Computed values

When the pre-reaction complex of the gas-phase ligand exchange MoO$_2$I$_2$ + Al(C$_2$H$_5$)$_3$ → MoO$_2$(C$_2$H$_5$)I + Al(C$_2$H$_5$)$_2$I (spin multiplicity 1) is calculated with ωB97X-D3(BJ), the Al-I bond distance (bond that forms during the reaction) is 5.21 angstrom and the Al-I MBO (bond formed on reaction) is 0.00.